one Ca atom on free-standing monolayer 1H-MoS2 with a 21.8° tilt boundary of pentagons and heptagons, with S-S bonds by RPBE on r²SCAN+rVV10 geometries (remark: the same calculation in r2SCAN+rVV10 missed its lab check) → binding energy at the most stable site, relative to the free atom (positive = bound) 3.15 eV, ΔETS for atom permeation, referenced to the gas-phase atom -0.07 eV, energy of the most strongly bound site measured from the adatom state on the pristine sheet -2.40 eV, energy at the through-sheet saddle point with respect to an adatom on the defect-free sheet 0.68 eV